* amorphous HfO2 with 6.7 OH per nm², then modified (added HF: 1.7 per nm²), recoil ejection of HfF(OH) from the surface, kick along the outward normal to the group HfF(OH) as a whole, which has 4 Hf-O bonds to the surface and whose Hf lies 2.06 Å below the highest atom, 1.19 nm² cell at 0 K, one trajectory after a recoil of 10.69 eV: r2SCAN molecular dynamics (remark: may be off, as the trajectory didn't conserve energy well; a learned potential made the glass) angle of its flight from the normal (as the HfF(OH)3 comes clear) 2 degrees, kinetic energy of its lateral motion (as the HfF(OH)3 comes clear) 0.00 eV, kinetic energy of its rotation and vibration (as the HfF(OH)3 comes clear) 1.26 eV, kinetic energy of the slab (as the HfF(OH)3 comes clear) 2.09 eV, largest displacement in the slab (as the HfF(OH)3 comes clear) 2.08 Å